Simulation summary

Task: estimate the BEEF-vdW result for a neutral Sr vacancy (5-fold site) in Sr5Sn3 (space group Fmmm) (32-atom host supercell, Sn-rich regime) (remark: doubtful: it includes the strain energy of another functional's geometry).
Answer: E_form 1.16 eV

Task: estimate the MACE-MPA-0 (machine-learned potential) result for a neutral Ti vacancy (site 2 of 2) in Ti6C2NO3 (space group C2/m) (supercell size: 36 atoms, reference: pure elements).
Answer: E_form 2.47 eV